Within DFT-r2SCAN, B1 MgSe is found to have a shear modulus of 47 GPa and a Young's modulus of 113 GPa. Within DFT-r2SCAN, Co4Mn3Ge (space group R-3m, rhombohedral) is found to have a shear modulus of 116 GPa and a Young's modulus of 294 GPa. Al2GaNa4Si3O12Cl (space group Cc, monoclinic) was studied in DFT-r2SCAN, where its shear modulus equals 29 GPa and its Young's modulus equals 74 GPa. Zr5Te4 (space group I4/m, tetragonal) was studied in DFT-r2SCAN, where its shear modulus equals 35 GPa and its Young's modulus equals 90 GPa. In2GeS (space group I-42d) was studied in DFT-r2SCAN, where its shear modulus equals 23 GPa and its Young's modulus equals 60 GPa. Pd4LaTe2 (space group P4_2/mnm, tetragonal) was studied in DFT-r2SCAN, where its shear modulus equals 31 GPa and its Young's modulus equals 85 GPa. In2Rb3As2 (space group Immm, orthorhombic) was studied in r2SCAN+rVV10, where its shear modulus equals 10 GPa and its Young's modulus equals 25 GPa. Within r2SCAN+rVV10, GaHf2N (space group P6_3/mmc, hexagonal) is found to have a shear modulus of 115 GPa and a Young's modulus of 282 GPa. Within DFT-r2SCAN, FeCaTeO6 (space group C2, monoclinic) is found to have a shear modulus of 52 GPa and a Young's modulus of 134 GPa. Within DFT-r2SCAN, Al2LaSi2 (space group P-3m1, trigonal) is found to have a shear modulus of 43 GPa and a Young's modulus of 109 GPa. Nb5Se8 (space group C2/m, monoclinic) was studied in r2SCAN+rVV10, where its shear modulus equals 39 GPa and its Young's modulus equals 96 GPa. TiPr2O5 (space group Pnma, orthorhombic) was studied in r2SCAN+rVV10, where its shear modulus equals 57 GPa and its Young's modulus equals 150 GPa. SnNiMn (space group F-43m, cubic) was studied in DFT-r2SCAN, where its shear modulus equals 44 GPa and its Young's modulus equals 116 GPa. Al7InSb8 (space group F-43m, cubic) was studied in r2SCAN+rVV10, where its shear modulus equals 31 GPa and its Young's modulus equals 78 GPa. C15b Laves phase Ni4MgCa was studied in DFT-r2SCAN, where its shear modulus equals 56 GPa and its Young's modulus equals 144 GPa. Within DFT-r2SCAN, Ti2LuNaO6 (space group Pmn2_1, orthorhombic) is found to have a shear modulus of 88 GPa and a Young's modulus of 227 GPa. Within r2SCAN+U+rVV10, Ti8O13 (space group P-1) is found to have a shear modulus of 71 GPa and a Young's modulus of 190 GPa. Co19Y5P12 (space group P-62m, hexagonal) was studied in DFT-r2SCAN, where its shear modulus equals 110 GPa and its Young's modulus equals 277 GPa. Within r2SCAN+rVV10, TaON (space group C2/m, monoclinic) is found to have a shear modulus of 79 GPa and a Young's modulus of 214 GPa. Within DFT-r2SCAN, Ni3Cu2Li5O10 (space group P-1, triclinic) is found to have a shear modulus of 86 GPa and a Young's modulus of 214 GPa. Within DFT-r2SCAN, Li4Ca3P4 (space group Immm) is found to have a shear modulus of 46 GPa and a Young's modulus of 107 GPa. Within DFT-r2SCAN, Cd2SiO4 (space group Pnma) is found to have a shear modulus of 20 GPa and a Young's modulus of 54 GPa. D019 Mn3Ga (space group P63/mmc) was studied in DFT-r2SCAN, where its shear modulus equals 62 GPa and its Young's modulus equals 149 GPa. Ta2Ge (space group Pnma) was studied in r2SCAN+rVV10, where its shear modulus equals 111 GPa and its Young's modulus equals 285 GPa.